{"compound": "(110) ordered HgSe0.5Te0.5 surface", "space_group": "I-42d", "system": "film thickness 4.5 Å", "method": "DFT (LDA)", "conduction band minimum below the vacuum level [eV]": 4.30}